Computed values

Fe3Ni5Zn2 [P4/mmm], under +4.5% shear between [100] and [001]
functional: MACE-MPA-0 (machine-learned potential)
E_strain: 8.085 meV per atom
stress in shear: 4.883 GPa

ScPb2TaO6 [Amm2], +4.5% biaxial strain in the (100) plane
functional: SevenNet-0+D3(BJ) (machine-learned potential)
E_strain: 24.70 meV per atom
average in-plane normal stress (+ tensile, − compressive): 5.248 GPa

ordered Ga0.5Al0.5Sb0.75P0.25 [P3m1], +3% equibiaxial strain in (0001)
functional: PBE+D3(BJ)
remark: doubtful: it includes the strain energy of another functional's geometry
E_strain: 12.95 meV per atom

Cs2LiIrC6N6 [Fm-3m], +3.6% equibiaxial strain in (001)
functional: PBEsol
E_strain: 6.226 meV per atom
average in-plane normal stress (+ tensile, − compressive): 1.376 GPa

KAlF4 [I-4m2], +4.5% shear strain between [100] and [001]
functional: PBE
E_strain: 0.189 meV per atom
stress in shear: 0.072 GPa

cubic diamond (C), uniaxially strained by +4.5% along [001]
functional: Tersoff (force field)
E_strain: 36.29 meV per atom
uniaxial stress (tension positive): 44.80 GPa

Sn2PtS5Se [P3m1], -1% uniaxial strain along [0001]
functional: LDA
remark: doubtful: it includes the strain energy of another functional's geometry
E_strain: -1.128 meV per atom

In4Ga4P5As3 [Cm], +0.8% uniaxial strain along [010]
functional: SevenNet-l3i5 (machine-learned potential)
E_strain: 0.438 meV per atom
uniaxial stress (tension positive): 0.712 GPa

TaNbSe5 [Cm], uniaxially strained by +3% along [001]
functional: PBE
E_strain: 0.717 meV per atom
uniaxial stress (tension positive): 0.433 GPa

demicheleite-(I) (BiSI) [Pnma], +3% uniaxial strain along [010], other dimensions held
functional: PET-OMAD-S+D3(BJ) (machine-learned potential)
E_strain: 4.638 meV per atom
uniaxial stress (tension positive): 1.751 GPa

ordered Hf0.25Ti0.75O2 [Cmmm], [010] axis strained by +1.5%, remaining dimensions unchanged
functional: GFN1-xTB (tight binding)
E_strain: 1.692 meV per atom
uniaxial stress (tension positive): 3.645 GPa

ordered Sr0.5Ca0.5S0.5Te0.5 [R3m], uniaxially strained by +1% along [0001]
functional: PBE
E_strain: 0.448 meV per atom
uniaxial stress (tension positive): 0.571 GPa